DFT results

Task: estimate the HSE result for trigonal InAl5As3Sb3 (space group P3m1, No. 156) (under biaxial strain of -0.5% in the (11-20) plane).
Answer: calculated minimum vertical band gap 1.060 eV, energy difference ΔE with respect to the unstrained lattice 0.547 meV/atom and mean biaxial stress (tension positive) -0.651 GPa

Task: estimate the HISS result for tetragonal LaScS2 (space group P4/mmm, No. 123).
Answer: calculated band gap 0.00 eV

Q: What does HISS give for NbWRu6Si4 (space group I4/mmm) (+0.5% uniaxial strain along [001])?
A: The density of electronic states g(E) within roughly 0.4 eV on either side of the Fermi level is 0.320 states/eV per atom.

Task: estimate the LDA result for SnPb4Se4Te (space group R3m).
Answer: VRH shear modulus G 33.61 GPa, Young's modulus (Voigt–Reuss–Hill average) 84.05 GPa, C11 99.83 GPa, C12 27.12 GPa, C13 42.65 GPa and C33 80.59 GPa

Task: estimate the LDA result for rhombohedral Ti2CAs (space group R-3m, No. 166) (remark: doubtful).
Answer: intraband plasma energy for polarisation parallel to the c axis 1.748 eV and ρ0λ along c 49.31 10⁻¹⁶ Ω m²

Q: What does r²SCAN give for CdHgBe2Te4 (space group P3m1)?
A: The formation energy from the elements is -0.32 eV atom⁻¹.

Q: What does r2SCAN+rVV10 give for trigonal Sn2S2SeTe (space group P3m1, No. 156)?
A: The formation energy from the elements is -0.39 eV atom⁻¹.

Task: estimate the HSE result for monoclinic NaLiAu2Pb2Te4 (space group P2, No. 3) (remark: doubtful: it includes the strain energy of another functional's geometry).
Answer: mixing energy relative to NaAuPbTe2 and LiAuPbTe2 in the P2/c structure 3.152 meV/atom

Task: estimate the PET-OMat-S (machine-learned potential) result for orthorhombic Sc2Se3 (space group Immm, No. 71) (uniaxial strain ∥ [010]: +1%) (remark: without LO-TO splitting).
Answer: top zone-centre optical mode 268 cm⁻¹

Q: What does HSEsol give for monoclinic Zr3S5Se (space group Cm, No. 8) (with the lattice vectors of Sn3S5Se)?
A: The calculated minimum vertical band gap is 1.622 eV.

Task: estimate the r²SCAN result for trigonal TiMoSi2C4 (space group P3m1, No. 156) (at a pressure of 16 GPa).
Answer: minimum optical phonon frequency ω_min at the Γ point (imaginary modes negative) 102.5 cm⁻¹

Q: What does rVV10 give for triclinic TiTeSe2S2 (space group P-1, No. 2) (under biaxial strain of +2.4% in the (100) plane)?
A: The atomic volume is 25.1 Å³/atom.

Task: estimate the HSE result for tetragonal Al3NAs2 (space group I-4m2, No. 119).
Answer: calculated minimum vertical band gap 0.993 eV

Q: What does PET-OMat-S (machine-learned potential) give for rhombohedral MgTaN2 (space group R-3m, No. 166)?
A: The B0 is 210 GPa.

Task: estimate the GGA-PBEsol result for orthorhombic B2PAs (space group Pmc21, No. 26) (under biaxial strain of -1.2% in the (001) plane).
Answer: calculated minimum vertical band gap 1.007 eV

Task: estimate the HSE result for SrScCuTe3 (space group Cmcm).
Answer: calculated band gap 0.99 eV

Q: What does r²SCAN give for orthorhombic Ir5Tl (space group Cmmm, No. 65) (with the lattice vectors of Pt5Tl)?
A: The density of electronic states g(E) within roughly 0.2 eV on either side of the Fermi level is 1.134 states/eV per atom.

Task: estimate the LDA result for triclinic Ag4Al4S5O3 (space group P1, No. 1).
Answer: hole conductivity effective mass (directional harmonic mean) 1.240 mₑ and mixing energy relative to AgAlO2 and AgAlS2 in the Pna21 structure 28.30 meV/atom

Task: estimate the SCAN result for orthorhombic Mg4ZnO5 (space group Immm, No. 71) (remark: doubtful: it includes the strain energy of another functional's geometry).
Answer: formation energy from the elements -2.78 eV atom⁻¹

Task: estimate the GGA-PBEsol result for Sc3Pd2Cu (space group P4/mmm).
Answer: formation energy from the elements -0.68 eV atom⁻¹

Task: estimate the r²SCAN result for tetragonal In2Al2SbAs3 (space group P-4m2, No. 115) (uniaxial strain ∥ [001]: +1.5%).
Answer: energy difference ΔE with respect to the unstrained lattice 1.102 meV/atom and uniaxial normal stress (compression negative) 0.889 GPa

Q: What does r²SCAN give for orthorhombic Pb2SeTe (space group Pmm2, No. 25) (uniaxial strain ∥ [010]: +1.6%)?
A: The energy difference ΔE with respect to the unstrained lattice is 2.671 meV/atom and the uniaxial normal stress (compression negative) is 1.583 GPa.

Q: What does r²SCAN give for orthorhombic CaScZn4 (space group Pmmm, No. 47)?
A: The formation energy from the elements is -0.32 eV atom⁻¹.

Task: estimate the optB88-vdW result for La2RhC (space group Immm).
Answer: atomic volume 26.0 Å³/atom